ReIr$_{6}$Sc$_{17}$O$_{36}$ (P1) by r²SCAN => formation energy per atom -2.89 eV/atom
Pd$_{16}$C (Im-3m) by r²SCAN => formation energy per atom 0.03 eV/atom
Pd$_{4}$RuTi$_{3}$ (P4/mmm) by r²SCAN => formation energy per atom -0.67 eV/atom
Ga$_{2}$Te$_{5}$ (C2/m) by r²SCAN => formation energy per atom -0.29 eV/atom
La$_{32}$PN$_{31}$ (Pm-3m) by r²SCAN => formation energy per atom -1.51 eV/atom
GaCd$_{2}$AgO$_{4}$ (I-42m) by r²SCAN => formation energy per atom -1.26 eV/atom
Al$_{16}$PbSr$_{7}$Si$_{16}$O$_{64}$ (P-3) by r²SCAN => formation energy per atom -3.21 eV/atom
Ti3Sn7O20 (Cmmm) by r²SCAN => formation energy per atom -2.29 eV/atom
Sn$_{2}$Nb$_{3}$Ti$_{3}$ (R32) by r²SCAN => formation energy per atom -0.28 eV/atom
CuGeO$_{3}$ (P2$_{1}$/c) by r²SCAN => formation energy per atom -1.32 eV/atom
Bi16AlO18(SO3)7F (P1), no spin by HSE06 => formation energy per atom -1.29 eV/atom
In$_{4}$MnZnS$_{8}$ (Cm) by r2SCAN+rVV10 => formation energy per atom -0.83 eV/atom
Bi2O3 (P-421c) by HSEsol => formation energy per atom -1.16 eV/atom; vs lab value: Bi2O3 (P21/c): formation enthalpy = -573.9 kJ/mol, or -1.19 eV/atom
Sc3TiO6 (Ia-3) by r2SCAN+rVV10 => formation energy per atom -3.72 eV/atom
GeAs$_{2}$Te$_{4}$ (R-3m) by r2SCAN+D4 => formation energy per atom 0.01 eV/atom
Gd2C (R-3m) by optB86b-vdW => formation energy per atom -0.30 eV/atom
Pt$_{2}$SrAs$_{2}$ (P2$_{1}$/c) by r²SCAN => formation energy per atom -0.85 eV/atom
SnNi$_{6}$Si (P4/mmm) by r²SCAN => formation energy per atom -0.27 eV/atom
Hg$_{2}$Pd$_{3}$Ba (P6/mmm) by r²SCAN => formation energy per atom -0.53 eV/atom
CuLaBaTe$_{3}$ (Pnma), treated as non-magnetic by r²SCAN => formation energy per atom -1.53 eV/atom
CdCaSiSe$_{4}$ (Ama2) by r2SCAN+rVV10 => formation energy per atom -1.08 eV/atom
BaTeO$_{4}$ (P2$_{1}$/c) by r²SCAN => formation energy per atom -1.95 eV/atom
V$_{2}$Ga$_{4}$O$_{9}$ (C2/m) by HSE06 => formation energy per atom -2.24 eV/atom
Sn$_{3}$CaS$_{4}$ (Cm) by r2SCAN+rVV10 => formation energy per atom -0.94 eV/atom